Simulation summary

## In-Zn-O in the amorphous phase (In:Zn at. ratio 2:1), In atom (neighbours O at 2.10, 2.10 and 2.12 Å; H at 1.87 and 1.89 Å; nearest metal In at 3.15 Å; 1.7 Å from the defect) at an O vacancy holding two H (charge 0; as two H on metals; the missing O was bonded to 4 In; nearest metals In at 1.7 Å, In at 2.4 Å, In at 2.4 Å, In at 2.8 Å and Zn at 3.7 Å)
LAK on r2SCAN geometries results
remark: such values missed their lab check, which had only other elements; a learned potential made the glass; includes a lasting rearrangement of the glass
quadrupole coupling C_Q of ¹¹⁵In: -110 MHz
field-gradient asymmetry η: 0.59

## In-Ga-O in the amorphous phase (In:Ga at. ratio 2:1), In atom (bonded to 5 O and 1 H; to 6 O without the defect; 2.30 Å from the defect) at an O vacancy holding one H (charge +1; as H on metal; the missing O was bonded to 4 In; nearest metals In at 2.0 Å, In at 2.2 Å, In at 2.3 Å, In at 2.6 Å and In at 3.6 Å)
HSE06 on r2SCAN geometries results
remark: such values missed their lab check, which had only other elements; a learned potential made the glass
quadrupole coupling C_Q of ¹¹⁵In: 166 MHz

## In-Ga-O in the amorphous phase (In:Ga at. ratio 3:1), In atom (bonded to 5 O; 2.74 Å from the defect) at an O vacancy holding one H (charge +1; as H on metal; the missing O was bonded to 3 In and 1 Ga; nearest metals In at 2.0 Å, In at 2.4 Å, Ga at 2.5 Å, In at 2.6 Å and In at 2.8 Å)
HSE06 on r2SCAN geometries results
remark: such values missed their lab check, which had only other elements; a learned potential made the glass; includes a lasting rearrangement of the glass; the sign means little, as η is near 1
quadrupole coupling C_Q of ¹¹⁵In: 158 MHz

## a-InGaZnO (In:Ga:Zn = 10:1:1), In atom (bonded to 6 O; 3.75 Å from the defect) at interstitial H (charge +1; as a hydroxyl; nearest metals In at 2.8 Å, Zn at 2.8 Å, In at 2.9 Å, Ga at 3.4 Å and In at 3.7 Å)
LAK on r2SCAN geometries results
remark: such values missed their lab check, which had only other elements; a learned potential made the glass; includes a lasting rearrangement of the glass
quadrupole coupling C_Q of ¹¹⁵In: -189 MHz

## In-Zn-O in the amorphous phase (In:Zn at. ratio 1:2), In atom (bonded to 5 O and 1 H; to 6 O without the defect; 2.13 Å from the defect) at an O vacancy holding one H (charge -1; as H on metal; the missing O was bonded to 3 In and 2 Zn; nearest metals In at 1.8 Å, Zn at 2.1 Å, In at 2.3 Å, In at 2.8 Å and Zn at 2.9 Å)
DFT (r2SCAN) results
remark: such values missed their lab check, which had only other elements; a learned potential made the glass; it may ionize in a larger cell; metals trap two of the electrons, and in HSE06 such forms are almost never as stable as charge +1
quadrupole coupling C_Q of ¹¹⁵In: 184 MHz
field-gradient asymmetry η: 0.35

## In-Zn-O in the amorphous phase (In:Zn at. ratio 5:1), In atom (bonded to 6 O; 2.60 Å from the defect) at interstitial H (charge -1; as a hydroxyl; nearest metals Zn at 2.6 Å, In at 2.6 Å, In at 2.7 Å, In at 2.8 Å and In at 2.8 Å)
LAK on r2SCAN geometries results
remark: such values missed their lab check, which had only other elements; a learned potential made the glass; it may ionize in a larger cell; metals trap two of the electrons, and in HSE06 such forms are almost never as stable as charge +1; includes a lasting rearrangement of the glass
quadrupole coupling C_Q of ¹¹⁵In: 168 MHz

## amorphous In-Ga oxide (In:Ga = 1:5), In atom (bonded to 5 O and 1 H; to 6 O without the defect; 2.07 Å from the defect) at an O vacancy holding one H (charge +1; as H on metal; the missing O was bonded to 1 In and 2 Ga; nearest metals Ga at 1.6 Å, In at 2.3 Å, Ga at 2.7 Å, Ga at 2.9 Å and Ga at 3.2 Å)
DFT (r2SCAN) results
remark: such values missed their lab check, which had only other elements; a learned potential made the glass; includes a lasting rearrangement of the glass
quadrupole coupling C_Q of ¹¹⁵In: 84 MHz
field-gradient asymmetry η: 0.89

## amorphous In-Ga-Zn oxide (In:Ga:Zn = 3:1:2), In atom (bonded to 5 O and 1 H; to 6 O without the defect; 2.08 Å from the defect) at an O vacancy holding two H (charge +2; as one H on metal and a hydroxyl; the missing O was bonded to 1 In and 2 Zn; nearest metals Zn at 1.9 Å, Zn at 2.0 Å, In at 2.1 Å, In at 3.3 Å and Ga at 3.4 Å)
HSE06 on r2SCAN geometries results
remark: such values missed their lab check, which had only other elements; a learned potential made the glass; the sign means little, as η is near 1
quadrupole coupling C_Q of ¹¹⁵In: -40 MHz